V_Pd^{0} in Sr4PdTl3 (space group P4/mmm) (palladium chemical potential at its upper limit) was studied in r2SCAN, where its E_f equals 0.9 eV.